- ZrB2(11-20)/hexagonal GaN(11-20), lattice match 3: r²SCAN+rVV10 d_min (film–substrate) 1.55 angstrom, interface dipole 0.166 eV